Simulation summary

O vacancy near the interface between monoclinic ZrO₂(001) and amorphous SiO₂, ZrO₂ on top, distance to interface 1 = 4.9 Å, in a-SiO₂, Si coordination number 2 by r2SCAN meta-GGA (remark: one site in one model; a metastable level in HSE06; the same calculation in HSE06 missed its lab check) → defect level (+2/+1) measured from the valence band edge of monoclinic ZrO₂ 1.16 eV, defect level (+1/0) measured from the valence band edge of monoclinic ZrO₂ 0.63 eV